Simulation summary

compound  method  remark  Allen–Feldman thermal conductivity κ<sub>AF</sub> at T = 100 K [W/(m·K)]  Allen–Feldman thermal conductivity κ<sub>AF</sub> at T = 150 K [W/(m·K)]  Allen–Feldman thermal conductivity κ<sub>AF</sub> at T = 200 K [W/(m·K)]  Allen–Feldman thermal conductivity κ<sub>AF</sub> at T = 250 K [W/(m·K)]  Allen–Feldman thermal conductivity κ<sub>AF</sub> at T = 400 K [W/(m·K)]  Allen–Feldman thermal conductivity κ<sub>AF</sub> at T = 500 K [W/(m·K)]
amorphous Si-Al-O-N (cation ratio Si:Al = 60:40, N/(N+O) = 0.11)  r²SCAN+rVV10  a learned potential made the glass; this method failed its lab check; its conductivities tend to be low  0.471  0.688  0.845  0.959  1.16  1.23